crystal  symmetry  system  theory  remark  result
tetragonal CrPt6In  P4/mmm, no. 123  substitutional lead impurity at the indium site, substituted fraction x = 1/4  r²SCAN+rVV10  doubtful: it includes the strain energy of another functional's geometry  substitution energy 1.4 eV
trigonal Sn4S5Te3  P3m1, no. 156  neutral sulfur monovacancy (site 3 of 5), 36-site supercell  r²SCAN+D3(BJ)+SOC  -  density of electronic states g(E) within roughly 0.4 eV on either side of the Fermi level 0.416 states/eV per atom
IrPTe  P213  (001) surface, 12.0 Å film  LDA  -  electron affinity (EA) 4.8 eV
HfZr3N4  C2/m  C substituting for N (next to 1 Hf and 5 Zr), 25% C  MGGAC  -  density of electronic states g(E) within roughly 0.4 eV on either side of the Fermi level 0.274 states/eV per atom
tetragonal Ru6CoCuAl8  P4/mmm, no. 123  neutral cobalt on the ruthenium site (site 3 of 4), relative to the pure elements, supercell of 32 atoms  N12  -  E_f 0.0 eV
monoclinic Mg2ScCu  C2/m, no. 12  -  r²SCAN+D3(BJ)  -  density of electronic states g(E) within roughly 0.4 eV on either side of the Fermi level 0.630 states/eV per atom
Ag2SbF8  C2/m  (001) surface, 8.8 Å film  GGA-PBEsol  -  electron affinity (EA) 7.1 eV
monoclinic CaPdGe  P2_1/c, no. 14  -  HSE06  -  calculated band-gap energy 0.0 eV
orthorhombic K2CuNbSe4  Fddd, no. 70  -  HSE06  -  calculated band-gap energy 2.6 eV
orthorhombic YbPdPt4  Cmmm, no. 65  -  LAK  -  density of electronic states g(E) within roughly 0.4 eV on either side of the Fermi level 0.659 states/eV per atom
CoSeBr  P-1  S substituting for Se, 1 in 12  r²SCAN+rVV10  -  unit-cell edge length a 3.420 Å; lattice parameter b 6.129 Å; c-axis length 6.281 Å; average distance from the impurity site to the 3 nearest atoms 2.203 Å; volume change per atom -0.482 %
Zr2TiN  P63/mmc  (11-20) surface, 7.9 Å film  r²SCAN+D3(BJ)  -  work function Φ 3.1 eV
cubic RhIn2(111) surface  Fm-3m, no. 225  7.2 Å thick  LDA+SOC  -  work function Φ 4.5 eV
tetragonal Mg4In2N  I4_1/amd, no. 141  -  r²SCAN  -  unit-cell edge length a 4.384 Å; c-axis length 26.46 Å; density 4.452 g/cm³; mean nearest-neighbour distance 2.383 Å; smallest interatomic separation 2.124 Å
tetragonal Ba4SbBiO  I4mm, no. 107  substitutional tellurium impurity at the antimony site, substituted fraction x = 1/5  AK13  doubtful  total magnetic moment per cell 0.250 μ_B; largest on-site spin moment 0.028 μ_B
orthorhombic LuSeO3Cl  Pnma, no. 62  -  r²SCAN-L  -  calculated maximum bandgap in the neighbourhood of the Fermi energy 4.720 eV; calculated HOMO-LUMO gap 4.720 eV